Simulation summary

According to HISS, substitutional Re on the Hf site in monoclinic hafnium oxide [P21/c, monoclinic] (μ_tot(q = -1) = 2 μB, μ_tot(q = -2) = 3 μB) (remark: a lower electronic state was found; one charge is never the lowest (negative U); the spin is unsure; the host also self-traps holes; such values missed their lab check) has a vertical emission energy for radiative capture of a hole by the defect in charge state -2 of 3.46 eV. At the HSE level, substitutional Si on the N site in wurtzite gallium nitride [P63mc, hexagonal] (μ_tot(q = 0) = 1 μB, μ_tot(q = -1) = 0 μB) (remark: such energies were too low in their lab check) shows a vertical emission energy for radiative electron capture at charge state 0 of 0.91 eV, a vertical absorption energy for exciting an electron from the defect at charge -1 to the conduction band of 1.96 eV, a vertical emission energy for radiative capture of a hole by the defect in charge state -1 of 1.25 eV and a vertical optical transition energy for hole ionization at q = 0 of 2.31 eV. At the r²SCAN level, substitutional Cu on the Si site in 4H-silicon carbide [P63mc, hexagonal] (h configuration on the Si sublattice, M(q = 0) = 3 μ_B, M(q = -1) = 2 μ_B) (remark: such energies were too low in their lab check) shows a vertical emission energy for radiative electron capture at charge state 0 of 1.39 eV, a vertical absorption energy for exciting an electron from the defect at charge -1 to the conduction band of 1.88 eV, a vertical emission energy for radiative capture of a hole by the defect in charge state -1 of 0.73 eV and a vertical optical transition energy for hole ionization at q = 0 of 1.22 eV. At the DD-r2SCAN level, interstitial Fe in β-Si3N4 [P63/m] (net spin 4 μB at charge +2 and 3 μB at charge +1) (remark: such values missed their lab check) shows a vertical emission energy for radiative electron capture at charge state +2 of 4.25 eV, a vertical absorption energy for exciting an electron from the defect at charge +1 to the conduction band of 5.49 eV, a vertical emission energy for radiative capture of a hole by the defect in charge state +1 of 1.46 eV and a vertical optical transition energy for hole ionization at q = +2 of 2.70 eV. At the DD-r2SCAN level, Zr on Al's site in wurtzite AlN [P63mc] (net spin 0 μB at charge +1 and 1 μB at charge 0) (remark: such values missed their lab check) shows a vertical emission energy for radiative electron capture at charge state +1 of 0.73 eV, a vertical absorption energy for exciting an electron from the defect at charge 0 to the conduction band of 2.40 eV, a vertical emission energy for radiative capture of a hole by the defect in charge state 0 of 4.24 eV and a vertical optical transition energy for hole ionization at q = +1 of 5.92 eV. At the r²SCAN level, substitutional W on the Ga site in monoclinic gallium oxide (Ga site, CN = 6 (O), d_avg = 2.00 Å, M = 1 μB (q = +2), 2 μB (q = +1)) (remark: the host also self-traps holes; such energies were too low in their lab check) shows a vertical emission energy for radiative capture of a hole by the defect in charge state +1 of 1.32 eV. At the DD-r2SCAN level, substitutional Au on the In site in cubic indium phosphide [F-43m, cubic] (μ_tot(q = +1) = 3 μB, μ_tot(q = 0) = 2 μB) (remark: the spin is unsure; such values missed their lab check) shows a vertical emission energy for radiative electron capture at charge state +1 of 1.22 eV and a vertical optical transition energy for hole ionization at q = +1 of 0.26 eV. According to r²SCAN, substitutional Li on the Zr site in baddeleyite (zirconia) (μ_tot(q = -2) = 1 μB, μ_tot(q = -3) = 0 μB) (remark: one charge is never the lowest (negative U); such energies were too low in their lab check) has a vertical emission energy for radiative electron capture at charge state -2 of 2.29 eV. According to DD-r2SCAN, vanadium on a lattice site in diamond cubic silicon (μ_tot(q = 0) = 1 μB, μ_tot(q = -1) = 2 μB) (remark: the spin is unsure; such values missed their lab check) has a vertical emission energy for radiative electron capture at charge state 0 of 0.89 eV, a vertical absorption energy for exciting an electron from the defect at charge -1 to the conduction band of 0.96 eV, a vertical emission energy for radiative capture of a hole by the defect in charge state -1 of 0.18 eV and a vertical optical transition energy for hole ionization at q = 0 of 0.25 eV. According to r²SCAN, substitutional Br on the O site in α-alumina [R-3c, rhombohedral] (spin-polarized, total moment 1 μB at charge state +2 and 0 μB at charge state +1, not the lowest-energy structure but a metastable one at charge state +2) (remark: one charge is never the lowest (negative U); one charge would lose its carrier to a band; such energies were too low in their lab check) has a vertical emission energy for radiative electron capture at charge state +2 of 6.51 eV and a vertical optical transition energy for hole ionization at q = +2 of 0.64 eV. At the DD-r2SCAN level, a vacancy of In in bixbyite In2O3 [Ia-3] (on the In site with 6 O neighbours at a mean 2.19 Å, net spin 0 μB at charge -1 and 1 μB at charge -2, in a metastable form at charge -1) (remark: one charge is never the lowest (negative U); a lower electronic state was found; such values missed their lab check) shows a vertical emission energy for radiative electron capture at charge state -1 of 2.69 eV. According to r²SCAN, a vacancy of Si in HfSiO4 [I41/amd] (net spin 1 μB at charge -1 and 2 μB at charge -2, in a metastable form at charge -1) (remark: may be a broken-symmetry spin state; one charge is never the lowest (negative U); the spin is unsure; such energies were too low in their lab check) has a vertical emission energy for radiative electron capture at charge state -1 of 3.59 eV, a vertical absorption energy for exciting an electron from the defect at charge -2 to the conduction band of 5.49 eV, a vertical emission energy for radiative capture of a hole by the defect in charge state -2 of 0.50 eV and a vertical optical transition energy for hole ionization at q = -1 of 2.40 eV.